PET-MAD-S 1.6 (machine-learned potential) predicts that the (001) surface of KAt (Fm-3m) (14.4 Å film) has a surface energy of 0.12 J/m².
PET-OMat-S (machine-learned potential) gives the (110) face of tetragonal CoPtNi2Al2 intermetallic (P4mm) (6.0 Å film) a surface energy of 1.75 J/m².
PET-OMat-S (machine-learned potential) gives the (010) face of orthorhombic CrPt5 intermetallic (Cmmm) (5.8 Å film) a surface energy of 1.74 J/m².
r2SCAN predicts that triclinic potassium trichloride(001) surface (P-1) (22.8 Å film) has a surface energy of 0.06 J/m².
HSE06 gives the (001) face of tetragonal Rh8Ni intermetallic (I4/mmm) (7.5 Å film) (remark: doubtful: it includes the strain energy of another functional's geometry) a surface energy of 2.64 J/m².
r2SCAN+D3(BJ) gives rhombohedral InGaNAs(11-20) surface (R3m) (7.4 Å film) a surface energy of 0.42 J/m².
MACE-MPA-0 (machine-learned potential) predicts that the (110) surface of Hf3Pd5 (P4/mmm) (9.6 Å film) has a surface energy of 1.35 J/m².
r2SCAN+rVV10 gives the (11-20) face of rhombohedral AuCrTe2 (gold chromium telluride) (R-3m) (3.9 Å film) (remark: doubtful: it includes the strain energy of another functional's geometry) a surface energy of 0.52 J/m².
mBEEF gives the (010) face of orthorhombic SrMgSn intermetallic (Pnma) (9.7 Å film) a surface energy of 0.77 J/m².
PBEsol gives the (101) surface of Au2In (I4/mcm) (13.6 Å film) a surface energy of 0.87 J/m².
LDA predicts that the (110) surface of Au3Cu2Ge (P4/mmm) (8.8 Å film) (remark: doubtful: it includes the strain energy of another functional's geometry) has a surface energy of 1.17 J/m².
MACE-MPA-0 (machine-learned potential) gives the (11-20) face of rhombohedral Ta3Ru4Al intermetallic (R-3m) (10.9 Å film) a surface energy of 2.05 J/m².